First-principles data

We ran GFN1-xTB (tight binding) on Ge2 Si1 Sn1 [Pm, no. 6] and found that its highest zone-centre vibration of the computed cell is 368.8 cm⁻¹ and its energy of mixing from SnGe3 and SnSi3 in the R3m structure is -51.78 meV/atom.

When hexagonal La2O3 [P-3m1] is calculated with HSE06, the highest zone-centre vibration of the computed cell is 548.5 cm⁻¹.

We ran r2SCAN on Al2 Co2 Cu1 [Cm, no. 8] (remark: doubtful) and found that its highest zone-centre vibration of the computed cell is 445.8 cm⁻¹.

We ran HSE06 on Al1 As1 Ga3 Sb3 [Pmm2, no. 25] and found that its highest zone-centre vibration of the computed cell is 338.5 cm⁻¹ and its energy of mixing from Ga4AsSb3 and Al4AsSb3 in the Pmm2 structure is -6.354 meV/atom.